Simulation summary

HSE06 hybrid DFT predicts that tetragonal La₃Si₆N₁₁ (No. 100) has a magnetization M of 0.00 μB/atom.
r2SCAN+rVV10 predicts that monoclinic TlSc₁₃Te₂₀ (No. 12) has a magnetization M of 0.00 μB/atom.
r2SCAN meta-GGA predicts that orthorhombic BeAlGeN₃ (No. 36) has a magnetization M of 0.00 μB/atom.
r2SCAN+U predicts that triclinic CuMo₂O₇ (No. 2) (remark: the magnetic order is undecided) has a magnetization M of 0.00 μB/atom.
r2SCAN meta-GGA gives cubic Pt (No. 229) a magnetization M of 0.00 μB/atom.
HSEsol gives ZnNiF6 (R-3) a magnetization M of 0.00 μB/atom.
r2SCAN meta-GGA predicts that orthorhombic Ta₁₁ReGe₂₄ (No. 21) has a magnetization M of 0.00 μB/atom.
r2SCAN meta-GGA gives orthorhombic NaTaPd₆ (No. 59) a magnetization M of 0.00 μB/atom.
r2SCAN meta-GGA gives rhombohedral Rh₅Pt₂ (No. 166) a magnetization M of 0.00 μB/atom.
r2SCAN+rVV10 predicts that monoclinic Na₃CaBiO₅ (No. 12) has a magnetization M of 0.00 μB/atom.
r2SCAN meta-GGA predicts that LaO(O2) (P-4m2) has a magnetization M of 0.00 μB/atom.
r2SCAN+rVV10 predicts that triclinic BaMgMo₆S₈ (No. 1) has a magnetization M of 0.00 μB/atom.
r2SCAN meta-GGA predicts that Ti2Rh6B (Fm-3m) has a magnetization M of 0.00 μB/atom.
r2SCAN+rVV10 gives orthorhombic RaHfTe₃ (No. 63) a magnetization M of 0.00 μB/atom.
r2SCAN meta-GGA predicts that trigonal KMg₆Hf₁₁Cd₃ZnB₃₀ (No. 157) has a magnetization M of 0.00 μB/atom.
r2SCAN meta-GGA predicts that Sc3Zr4CuSi5AsS5 (Cmcm) has a magnetization M of 0.00 μB/atom.